Computed values

isolated Ti atom on suspended defect-free single-layer 2H-WSe2, strained 6% biaxially in tension, adsorbed state, 81-atom supercell of the sheet; HSE06+rVV10 on r2SCAN+rVV10 geometries (remark: the spin state depends on the k-mesh); energy of the highest occupied state referenced to the atom-side vacuum level -4.24 eV; LUMO level, with the atom-side vacuum level as zero -3.81 eV
otherwise clean Ge(001)-2×1 under −1.5% in-plane strain, reaction PH2* → PH* + H* (decomposition of an adsorbed fragment; the group's H moves to a surface Ge atom that is two bonds from its site, and its P atom bonds to a surface Ge atom that is two bonds from its site) at the two atoms of one dimer (Ge-PH2 and Ge-H), periodic surface cell, 2.48 nm²; RPBE//r2SCAN+rVV10 (remark: not checked against measurements); reaction energy to the product, at the best site found 0.19 eV
α-cristobalite SiO2(101) slab with single (Q3) silanols at a coverage of 4.9 nm⁻², W atom (in F4HOW; bonded to O and 4 F, and to O of the surface) of the adsorbed product of the step O-WF5* + H2O → O-WF4(OH)* + HF (earlier: WF6 binds at O-H and loses F as HF), θ = 0.61 nm⁻²; PBEsol ΔSCF on r2SCAN+rVV10 geometries (remark: its lab check passed, but had no case like this; its calibration, in a metal, may not carry over; the product may have lower forms; less sure, as electrons probably drifted into a level that the hole pulls down; functionals disagree widely; less sure for a transition metal in a compound); W 4f7/2 core ionization energy (relative to the vacuum level of the surface with no adsorbate, calibrated using one experimental peak) 42.65 eV
CuAu-ordered Ga0.5Al0.5As, point defect Pt_Al, alloy with an ordered atomic arrangement; DD-RSH-CAM; dNN(Pt–As) at q = +1 2.40 Å; displacement of Pt from the lattice site in charge state +1 0.20 Å; dNN(Pt–As) at q = 0 2.41 Å; displacement of Pt from the lattice site in charge state 0 0.17 Å; dNN(Pt–As) at q = -1 2.43 Å; displacement of Pt from the lattice site in charge state -1 0.16 Å
the reaction NiCp(NO)(g) + 2/3 Si3H8(g) → NiSi2(s) + 1/3 CpH(g) + 2/3 C2H2(g) + HCN(g) + CO(g) + 3 H2(g); ωB97M(2) with measured sublimation enthalpies and rev-vdW-DF2's formation energy of the solid (remark: the same calculation in ωB97M-V missed its lab check); ΔHr at 298 K -0.38 eV
Pca2₁ ZrO2 with Ca on 6.25% and W on 6.25% of the cation sites, σ = 0, single SQS configuration, Zr28Ca2W2O64; r2SCAN+rVV10; average QTAIM atomic charge of Ca 1.59 e; average QTAIM atomic charge of Zr 2.69 e; average QTAIM atomic charge of W 3.13 e; average QTAIM atomic charge of O -1.32 e
gaseous GaCl2(OSiH3)⁺, doublet, cation of: dichloro(siloxo)gallium; ωB97X-D3(BJ); shortest central atom–ligand distance d(Ga–Cl) 2.051 Å; center-to-ligand d_max(Ga–Cl) 2.227 Å; Ga–O interatomic distance 1.769 Å; θ_Cl-Ga-Cl 123 °; smallest ∠(Cl–Ga–O) 101 °; ∠(Cl–Ga–O)_max 136 °
the aqueous oxidation of the Si-H bond of Si(SiH3)F2-H (a cluster model of silicon) by H2O2, 3 further explicit waters, etchant at 1 mol/L, multistep oxidation; PBE0-D3(BJ)/SMD//B3LYP-D4 (remark: this method missed its lab check); relative Gibbs energy of the pre-reactive complex (25 °C, separated reactants as zero) 26.5 kJ mol⁻¹; G(TS1) − G(separated reactants) for Si–O bond formation with H transfer at 25 °C 30.0 kJ mol⁻¹; ΔG(INT) vs. separated reactants (adduct, 25 °C) 27.9 kJ mol⁻¹; ΔG(25 °C) for separated reactants → TS2 (Si–H and O–O cleavage with H–O formation and H transfer) 73.9 kJ mol⁻¹; Gibbs free energy of the product complex relative to the separated reactants at 25 °C -438.3 kJ mol⁻¹
amorphous HfO2 surface bearing 6.7 OH groups per nm², reaction O-H* + Hf(NMe2)4 → O-Hf(NMe2)3* + HNMe2 (Hf(NMe2)4 = tetrakis(dimethylamido)hafnium) at a full inhibitor layer of aniline (bound by aniline + OH* → C6H6N* + H2O; 4.2 per nm²), less one molecule per cell,, simulation cell cross-section 1.19 nm²; ωB97M-V//r2SCAN+rVV10 (remark: not checked against measurements; a surface atom is drawn up, over an unknown barrier; one patch of a glass that a learned potential made); reaction energy from the separated reactants to the adsorbed products -0.99 eV; ΔE_rxn (separated reactants → separated products) -0.22 eV
native oxide of tungsten, modeled as amorphous WO3 with 4.1 OH per nm², reaction Ru(tmm)(CO)3 → C7H5O3Ru* + H* (by C-H scission; Ru(tmm)(CO)3 = tricarbonyl(trimethylenemethane)ruthenium), simulation cell cross-section 1.46 nm²; r2SCAN+rVV10 (remark: this method missed its lab check on barriers; one patch of a glass that a learned potential made); activation energy from the adsorbed state 1.95 eV; transition-state energy relative to the separated reactants 1.24 eV
reactant-complex minimum on the gas-phase potential energy surface for HfCl4 + HOSiH2OSiH2OH → Hf(OSiH2OSiH2OH)Cl3 + HCl, singlet; path: direct proton transfer from the second OH; second reactant: a molecular model of a pair of neighbouring silanols; surface modeled: silica; ωB97X-D3(BJ); entropy change from the isolated reactants at 298 K and 1 bar -203.8 J/(mol K); Hf–O distance for the extra bond between the two reactants 2.32 Å; Mayer bond order (MBO) of the additional Hf–O bond linking the reactants 0.34; Hirshfeld charge of the first reactant fragment -0.31 e
oxygen vacancy (V_O) close to the interface between amorphous HfO2 and amorphous InGaZnO4, 0.0 Å from interface 1 in a-HfO2, coordinated by 2 Hf, 1 In and 1 Zn; DFT-HSE06 (remark: one site in one model); integrated spin density in charge state 0 0.00 μB; minimum cross-vacancy Zn-Hf distance, q = 0 3.10 Å
LaAlSi2 (lanthanum aluminum silicide) (space group P-3m1), geometry optimized at the r²SCAN level; PBEsol + Boltzmann transport with a constant mean free path (remark: not checked against measurements); orbital magnetoresistance with the field perpendicular to the current (three-axis average, field × mean free path = 100 T nm) 2.6 %; orbital magnetoresistance with the field perpendicular to the current (three-axis average, field × mean free path = 1000 T nm) 81 %; longitudinal orbital MR (three-axis average, field × mean free path = 100 T nm) 2.0 %; longitudinal orbital MR (three-axis average, field × mean free path = 1000 T nm) 34 %
La3AlC (space group Pm-3m), r2SCAN structure; PBEsol + Boltzmann transport with a constant relaxation time (remark: the same calculation in r2SCAN missed its lab check on Hall coefficients for a constant mean free path); ordinary low-field Hall coefficient RH at 295 K (negative for electrons) 5.59 ×10⁻¹⁰ m³/C
H loss from cyclo[C(O)CHCHCHCHCHCHCH]* to the surface, giving cyclo[C(O)CCHCHCHCHCHCH]* + H*, on Cu(111); harmonic transition-state theory on rev-vdW-DF2 (remark: this method missed its lab check on barriers); 200 °C forward rate constant, log10(k/s⁻¹) 0.4; 300 °C forward rate constant, log10(k/s⁻¹) 2.7; 400 °C forward rate constant, log10(k/s⁻¹) 4.3; log10 of the reverse rate coefficient in s⁻¹ per surface site at 300 °C, for unit coverages of the reacting species 8.5
intermetallic SrPtIn4 (space group Cmcm), r2SCAN-optimized geometry with lattice parameters a < c < b; PBEsol + Boltzmann transport with a constant mean free path (remark: the same calculation in r2SCAN missed its lab check; a component's sign depends on the scattering that is assumed); low-field Hall coefficient R0 for H ∥ a at T = 295 K -1.16 ×10⁻¹⁰ m³/C; low-field ordinary Hall constant at 295 K for a field applied along the b direction (positive if hole-like) 0.740 ×10⁻¹⁰ m³/C; low-field ordinary RH (295 K, H ∥ c) 3.45 ×10⁻¹⁰ m³/C; 295 K ordinary Hall coeff. (low field, avg. over directions, − for electrons, + for holes) 1.01 ×10⁻¹⁰ m³/C
MoI4* + SiH3* → MoI3* + SiH3I* on tetragonal MoSi2(112) (Si termination); rev-vdW-DF2 (remark: this method puts whole depositions too far uphill); reaction energy with each species adsorbed separately -0.69 eV
clean Si(100)-p(2×2) with buckled dimers, C atom (bonded to 3 H and N; one of 6 alike) of intact adsorbed SiH(NMe2)3, θ = 0.85 nm⁻²; HSE06 ΔSCF on r2SCAN+rVV10 geometries (remark: its lab check passed, but had no case like this; at best metastable, as a reacted form is lower); C 1s core ionization energy (relative to the vacuum level of the surface with no adsorbate, calibrated using one experimental peak) 292.66 eV
SnFBr⁺ + Br + 2e⁻ channel in electron ionization of gaseous SnFBr2; r2SCAN-D4//ωB97X-D3(BJ) (remark: not checked against measurements); Eth (thermochemical, 0 K) 11.49 eV
cubic perovskite TiSrO3, point defect Al_Sr; DFT-HSE06; dNN(Al–O) at q = +1 1.83 Å; displacement of Al from the lattice site in charge state +1 1.17 Å
one Mo atom on free-standing graphene with a divacancy whose 4 rim atoms each carry one H, at its deepest site; r2SCAN+rVV10 (remark: a lower state that displaces an atom of the sheet isn't counted); distance from the sheet's mid-plane 0.76 Å; net Bader charge of Mo 1.15 e; Hirshfeld moment on Mo 1.78 μB; net spin moment 2 μB; shortest Mo–H distance d_min 1.96 Å; shortest Mo–C distance d_min 2.11 Å
amorphous multicomponent oxide with In, Ga and Zn cations in a mole ratio of 10:1:1, In atom (bonded to 5 O; 3.53 Å from the defect) at an O vacancy (charge 0; the missing O was bonded to 3 In; nearest metals In at 1.5 Å, In at 1.9 Å, In at 2.6 Å, In at 3.0 Å and In at 3.5 Å); DFT-r2SCAN (remark: not checked against measurements; a learned potential made the glass; with the core hole its sign may differ); In 1s binding energy shift in the initial-state approximation, relative to the In mean in the pristine film -0.23 eV; change in the atom's initial-state In 1s binding energy on introducing the defect 0.33 eV
TiSi2 (titanium silicide) (space group Fddd), W interstitial migration, cell setting with a < b < c; optB86b-vdW on r2SCAN geometries (remark: not checked against measurements); Em (3D) 1.26 eV; highest saddle-point energy along the W diffusion path relative to bulk W 4.39 eV; relative energy of the true interstitial configuration, referenced to the most stable configuration with the atom on a host site 0.31 eV; interstitial migration energy Em along a path that never takes a substitutional site 0.96 eV
substitutional N_O defect at the (010) 180° domain wall of Pca2_1 Hf0.5Zr0.5O2, with the tetragonal pattern kept and the polar layers in register, cations ordered in planes that alternate along c, at -2% biaxial strain across the polar axis, charge -1, defect at (0.25, 0.75, 0.25) of the non-polar parent's cell, 3-fold O site, one defect per 53 Å² of wall, wall moving with oxygen staying in its cation tetrahedron; HSE06 on r2SCAN+rVV10 geometries (remark: not checked against measurements); intrinsic domain-wall motion barrier (no defect) for the same wall area 0.098 eV
TaCp2 adsorbed on Si-terminated TaSi2(10-12); rev-vdW-DF2; r(C–H) within the adsorbate 1.18 Å
Ag (space group Fm-3m), free-standing 0.47 nm thick (111) film, 2 ML, T = 300 K, I ∥ [10-1]; DFT-r2SCAN (remark: not checked against measurements); ballistic conductance per unit width for a Fermi level shift of -0.2 eV 5.60 G₀/nm; ballistic conductance per unit width for a Fermi level shift of -0.1 eV 5.84 G₀/nm; ballistic conductance per unit width for a Fermi level shift of +0.1 eV 6.03 G₀/nm; ballistic conductance per unit width for a Fermi level shift of +0.2 eV 5.95 G₀/nm
adsorbate-free Mo (110) facet, surface Mo atom (bonded to 10 Mo, and to Cl of the adsorbate; level with the adsorbate-free surface's top heavy atom; one of 8 alike) beside reacted WCl5 (split into ClW (on Mo) and 4 × Cl (on Mo)), θ = 0.89 nm⁻²; RPBE ΔSCF on r2SCAN+rVV10 geometries (remark: its lab check passed, but had no case like this; other products may be lower); Mo 3d5/2 BE (vs. EF, one-point calibration to experiment) 227.62 eV; Mo 3d5/2 chemical shift referenced to the substrate's own Mo 3d5/2 line -0.27 eV
first-formed intermediate en route to Si-N bond rupture when H3PO4 attacks Si(OH)F2-NHSiH3 (a cluster representing silicon nitride) in water, 3 further explicit waters, etchant at 1 mol/L, associative path; at this point: adduct; ωB97M-V/SMD//B3LYP-D4; Wiberg bond order between the central Si and the leaving N 0.79; q_IAO(central Si) 1.92 e; leaving N atom charge (IAO) -1.19 e
gas-phase reaction InEtCl2 → InHCl2 + C2H4; ωB97M(2)//PBE0-D3(BJ) (remark: not checked against measurements); ΔH‡_298K for a single step 206.5 kJ mol⁻¹
am-In2O3, O atom (bonded to 3 In; 3.13 Å from the defect) at interstitial H (charge -1; as a hydroxyl; nearest metals In at 2.3 Å, In at 2.6 Å, In at 2.7 Å, In at 2.8 Å and In at 3.0 Å); DFT-r2SCAN (remark: not checked against measurements; a learned potential made the glass; it may ionize in a larger cell; metals trap two of the electrons, and in HSE06 such forms are almost never as stable as charge +1; includes a lasting rearrangement of the glass; without the cell's charged background, about 0.2 eV higher per unit of positive charge; with the core hole its sign may differ); O 1s binding energy shift in the initial-state approximation, relative to the O mean in the pristine film -0.30 eV; change in the atom's initial-state O 1s binding energy on introducing the defect -0.16 eV
aqueous [Co(C3H2O4)(H2O)4] complex, octahedral, quartet, ligand bound by 2 carboxyl O; ligand, in any protonation state: malonate; B3LYP-D4/C-PCM with no outer waters; O–H bond length for the most positively charged H 0.971 Å; ZPE 399.6 kJ mol⁻¹; ligancy of Co 6
GeS2 in non-crystalline form, reaction Ge-S + H2O → Ge-OH + H-S of one molecule with one Ge-S bond, at one 2.14 Å bond selected for low transition-state and product energies, attacked Ge coordinated by 3 S, leaving S by 2 Ge, Ge–S–Ge angle 100°; r2SCAN on r2SCAN+rVV10 geometries (remark: barely checked against measurements; a learned potential made the glass; probably about 0.2 eV too low, to judge by coupled cluster on molecules; the attacked bond doesn't fully break); ΔE‡ (relative to the separated gas molecule and glass) 0.00 eV; ΔE‡ relative to the molecule's lowest minimum beside the bond 1.26 eV